orthorhombic Mn-Fe-Pd-Pt compound MnFe3PdPt5 (Pmm2) by MACE-MPA-0 (machine-learned potential) (remark: not the ground state; without LO-TO splitting) => highest optical phonon frequency at Γ 207 cm⁻¹
rhombohedral Mn-Zn-Sn compound MnZn4Sn (R3m) by DFT (PBEsol) => calculated E_gap 0.0 eV
hexagonal tantalum heminitride (P-31m), +2.4% uniaxial strain along [1-100], other dimensions held by DFT (r2SCAN) (remark: doubtful) => E_strain 11.17 meV/atom
Fe2NiAlC (P4/mmm) by MS-PBEl => enthalpy of formation -0.1 eV atom⁻¹